Computed values

PtCo [#129], (1 0 1) facet, 10.0 Å slab | r²SCAN | surface energy σ: 2.01 J/m²
Al₆Cu₂CoRh [#156], (112̄0) facet, 6.1 Å slab | r²SCAN | surface energy σ: 1.64 J/m²
AgAuPd [#5], (1 0 0) facet, 9.2 Å slab | GGA-PBEsol | surface energy σ: 1.26 J/m²
Cu₄Pd₅ [#139], (1 1 0) facet, 5.7 Å slab | MEAM (force field) | surface energy σ: 1.62 J/m²
ordered MgSe₀.₅Te₀.₅ [#166], (112̄0) facet, 12.1 Å slab | GGA-PBEsol | surface energy σ: 0.62 J/m²
VHfO₄ [#47], (1 0 0) facet, 7.7 Å slab | r²SCAN | surface energy σ: 1.72 J/m²
ordered Ga₀.₅Al₀.₅As₀.₅Sb₀.₅ [#8], (0 1 0) facet, 5.3 Å slab | r2SCAN+D3(BJ) | surface energy σ: 0.38 J/m²
AlNi₄ [#87], (0 0 1) facet, 7.1 Å slab | HSE (remark: doubtful: it includes the strain energy of another functional's geometry) | surface energy σ: 2.32 J/m²